Computed values

With PBEsol, we obtain for Bi1 La1 O4 [C2/c] a mean electron effective mass of 0.37 electron masses.
With r2SCAN+D3(BJ)-ATM, we obtain for Br1 Cs1 F2 [Pnnm] (remark: doubtful) a mean electron effective mass of 2.43 electron masses.
With EV93, we obtain for Au1 Cl3 Li4 [Pm-3m] (remark: doubtful) a mean electron effective mass of 0.51 electron masses.
With HSE06+D3(BJ), we obtain for MgTl2S4 [R-3m] a mean electron effective mass of 0.14 electron masses.